Simulation summary

Task: estimate the HSE06 on r2SCAN geometries result for an In atom (bonded to 6 O; 2.73 Å from the defect) at interstitial H (charge -1; as a hydroxyl; nearest metals Zn at 2.7 Å, In at 2.7 Å, Ga at 3.0 Å, Ga at 3.1 Å and In at 3.2 Å) in a-InGaZnO₄ at a low density of 5.24 g/cm³ (remark: such values missed their lab check, which had only other elements; a learned potential made the glass; metals trap two of the electrons, and in HSE06 such forms are almost never as stable as charge +1; includes a lasting rearrangement of the glass).
Answer: quadrupole coupling C_Q of ¹¹⁵In 307 MHz